Calculated properties

Within SevenNet-0 (machine-learned potential), MgGaAlSeSTe2 [P1] is found to have a shear modulus (Hill average) of 13.12 GPa, a Young's modulus (Hill average) of 33.91 GPa, a highest zone-centre vibration of the computed cell of 379.5 cm⁻¹, an energy of mixing from MgGaAlSe2Te2 and MgGaAlS2Te2 in the P1 structure of 0.114 meV/atom, a Poisson's ratio (Hill average) of 0.292 and a longitudinal speed of sound in a polycrystal of 3.318 km/s. Within PET-MAD-S 1.6 (machine-learned potential), NbSiC [P4/nmm] is found to have a shear modulus (Hill average) of 62.17 GPa, a Young's modulus (Hill average) of 168.8 GPa, an elastic constant C11 of 314.7 GPa, an elastic constant C12 of 170.0 GPa, an elastic constant C13 of 112.3 GPa and an elastic constant C33 of 361.7 GPa.